Simulation summary

[ωB97M-V//ωB97X-D3(BJ)] gaseous BH3(CO), name: carbonyltrihydridoboron (remark: not checked against measurements): vertical ionization energy = 12.27 eV, adiabatic ionization energy (the cation is rearranged) = 10.55 eV, adiabatic electron affinity = 0.11 eV, anion vertical detachment energy = 1.32 eV
[HSE06 (partly with r2SCAN force constants) + T-matrix and Boltzmann transport] wurtzite gallium nitride, O at an interstitial site, charge +1, 1 unpaired electron, no free-carrier scattering, 1e20 defects/cm³ (remark: the same calculation in r2SCAN missed its lab check on dopants that give free carriers; the defect's scattering is probably a little low; leaves out scattering by the defect's spin or reorientation; from a small supercell, whose images affect the defect strongly): mean phonon-defect scattering rate from the force-constant change alone (1 THz) = 0.042 ns⁻¹, mean phonon-defect scattering rate from the force-constant change alone (1.5 THz) = 0.25 ns⁻¹, mean phonon-defect scattering rate from the force-constant change alone (2 THz) = 0.96 ns⁻¹, mean phonon-defect scattering rate from the force-constant change alone (3 THz) = 9.9 ns⁻¹, mean phonon-defect scattering rate from the force-constant change alone (4 THz) = 56 ns⁻¹, mean phonon-defect scattering rate from the force-constant change alone (6 THz) = 40 ns⁻¹
[ωB97X-D3(BJ)] gaseous GaH(OMe)2, name: hydridodimethoxogallium: Ga-H distance (center to ligand) = 1.544 Å, shortest Ga-O distance (center to ligand) = 1.770 Å, longest Ga-O distance (center to ligand) = 1.782 Å, smallest H-Ga-O angle = 123 degrees, largest H-Ga-O angle = 124 degrees, O-Ga-O angle = 114 degrees
[r2SCAN-D4//ωB97X-D3(BJ)] the gas-phase dissociative ionization e⁻ + ReF6 → ReF5⁺ + F + 2 e⁻ (remark: not checked against measurements): thermochemical threshold energy at 0 K = 14.33 eV
[ωB97M-V//ωB97X-D3(BJ)] gaseous CBr2, name: dibromomethylene: vertical ionization energy = 9.57 eV, adiabatic ionization energy = 8.81 eV
[r2SCAN meta-GGA] Ga-doped Σ7 (321)[-111] symmetric tilt grain boundary in fcc Al, substituting for Al 1.2 Å from the boundary plane, one solute atom per 1.19 nm² (remark: this method missed its lab check): segregation energy from a substitutional site in bulk Al (negative if bound) = -0.23 eV
[rev-vdW-DF2] tungsten replacing one cobalt atom in the outermost layer of the (110) surface of CoSi2 terminated by cobalt and silicon (remark: this method missed its lab check on pure metals): substitution energy (W taken from solid W, Co returned to ferromagnetic solid Co) = 1.97 eV
[ωB97M-V//ωB97X-D3(BJ)] gaseous Rh(Me-amd), name: (N,N'-dimethylacetamidinato)rhodium (remark: a ground state's spin is unsure): electronic energy of the triplet relative to the singlet = 0.06 eV
[r2SCAN+rVV10] 4H-SiC(0001) surface with each outermost Si atom capped by a single H, MoOCl4 adsorbed, 0.98 nm² cell (remark: not checked against measurements; an electron probably moves on adsorption; on the hexagonally stacked one of this polytype's two terraces): molecular adsorption energy (negative if bound) = -0.40 eV
[LAK] symmetric TiN(001)/a-HfO2/TiN(001) capacitor structure, interface 1 (remark: one small model of the interface; the same calculation in HSE06 failed its lab check on electron barriers): hole barrier from the Fermi level to the oxide's VBM = 3.55 eV
[HSE06 hybrid DFT] vacant O site near the boundary between non-crystalline Al2O3 and non-crystalline InGaZnO4, 3.1 Å into the amorphous Al2O3 from interface 2, at a site bonded to 3 Al (remark: one site in one model): net spin moment (charge state +1) = 1 μB, shortest distance across the vacancy, Al-Al (charge state +1) = 2.88 Å, largest Hirshfeld spin of one atom, on Al (charge state +1) = 0.35 μB
[PBEsol on HSE06 geometries] diamond-cubic germanium (space group Fd-3m, #227), Ge self-interstitial, at the measured lattice, charge +1, spin 1/2, about Cs symmetry, nucleus: Ge with 4 Ge at 2.41 to 2.44 Å, 7.33 Å from the atom with the most spin (remark: this charge is never the stable one; the isotropic part lacks core polarization): isotropic ⁷³Ge hyperfine coupling a = -7.75 MHz, axial ⁷³Ge hyperfine coupling b (A∥ = a + 2b) = -1.14 MHz
[ωB97X-D3(BJ)] gaseous V(iPr)Cl3⁺, triplet, rearranged, cation of: trichloro(isopropyl)vanadium: Hirshfeld charge on the V atom = 0.45 e, least positive Hirshfeld charge on one Cl atom = -0.07 e, most positive Hirshfeld charge on one Cl atom = 0.18 e, Hirshfeld spin population on the V atom = 1.85, lowest Hirshfeld spin population on one Cl atom = 0.01, highest Hirshfeld spin population on one Cl atom = 0.04
[PBEsol ΔSCF on r2SCAN+rVV10 geometries] bare (111)-oriented iridium surface, S atom (bonded to 2 O, and to 2 Ir of the surface) of intact adsorbed SO2, coverage 0.98 per nm²: core-level S 2p3/2 binding energy (from the Fermi level, calibrated to one measured line) = 165.10 eV
[rev-vdW-DF2] single Ru_Si defect 3.1 Å beneath the Si-terminated (111) surface of C54-TiSi2, axes a < b < c (remark: the clean surface is partly reconstructed): height of Ru above the clean surface's top atoms = -3.00 Å, displacement of Ru from the lattice site = 0.23 Å, distance from Ru to the nearest Si = 2.52 Å, distance from Ru to the nearest Ti = 2.60 Å, Bader charge of Ru = -0.89 e, largest displacement of a host atom = 0.25 Å
[scalar-relativistic MP2] isolated neutral H–Mn atom pair, lowest electronic state found, head-on collision, by centre-of-mass energy (remark: not checked against measurements; less sure, as one determinant describes the pair poorly): distance of closest approach (at 1 eV) = 1.192 Å, distance of closest approach (at 3 eV) = 1.053 Å